At the DFT-HSE06 level, BiSbTe3 in R3m shows a theoretical bandgap energy of 0.32 eV.
According to DFT (LDA), the Hg_In defect (site 1 of 2) in In2AlGaSb4 in R3m (1 in 8) has a theoretical ε(lowest unoccupied) − ε(highest occupied) of 0.000 eV.
According to r2SCAN+D3(BJ), the neutral V_Ac defect in Ac3In in P6_3/mmc (24-atom cell, Ac-rich) has a ΔE_f of 1.00 eV.
According to DFT-r2SCAN, the (010) surface of orthorhombic Ag2SO4 in Fddd (8.5 Å film) has an electron affinity (EA) of 4.66 eV.